Calculated properties

4H-SiC (space group P63mc), Al on Si's site next to a vacancy of C, 4H polytype, charge 0, spin 1/2, on the hexagonal site of C and the quasi-cubic site of Si, about Cs symmetry, nucleus: Si with 4 C at 1.88 to 1.89 Å, 6.27 Å from the atom with the most spin, mean of 2 alike by PBEsol on HSE06 geometries -> Voronoi atomic spin population ρ 0.010 electrons
Si, complex of a Zn substitutional and a Ge substitutional, charge +1, spin 3/2, about C3v symmetry, nucleus: Si with 4 Si at 2.36 Å, 5.92 Å from the atom with the most spin, mean of 3 alike by r2SCAN on HSE06 geometries (remark: the ground state is unsure; probably depends on the cell's size; sensitive to the k-mesh) -> Voronoi atomic spin population ρ 0.033 electrons
monoclinic HfO2 (space group P2_1/c), complex of an O vacancy defect and a Si atom occupying a Hf lattice site, charge -1, spin 1/2, on the O site with 3 Hf at a mean 2.08 Å, about C1 symmetry, nucleus: Hf with 6 O at 2.02 to 2.20 Å, 3.42 Å from the atom with the most spin by HSE -> Voronoi atomic spin population ρ 0.040 electrons, local s-channel spin population (PAW-sphere projection) 0.001 electrons, p contribution to the site's PAW-sphere spin magnetisation 0.001 electrons, Nd↑ − Nd↓ in the atom's PAW sphere 0.018 electrons